Computed values

## Fd-3m Si_(1−x)Be_x with x = 1.56% (7.7×10²⁰ substitutional Be atoms per cm³), host at its undoped r2SCAN lattice constants, with an ordered array of neutral impurities
r²SCAN results
remark: not checked against measurements
calculated strain-induced band-gap shift (dopant lattice strain only): -0.009 eV